Computed values

## Ta2Nb2MoP5 in P-6m2, hexagonal, ordered P-6m2 structure with 7% unlike-atom pairs
PET-OMAD-S (machine-learned potential) results
total energy with respect to the P-6m2 configuration with 13% unlike-atom pairs: -1.948 meV/atom